{"compound": "Ag", "space_group": "Fm-3m, cubic", "system": "substitutional In-Ni pair (both on Ag sites), 108-site cell, d_pair = 5.03 Å, site-to-site distance 5.03 Å, 2 host neighbors in common", "method": "r²SCAN", "closest Ni-Ag contact [angstrom]": 2.83, "offset Δr(Ni) from the lattice site [angstrom]": 0.02}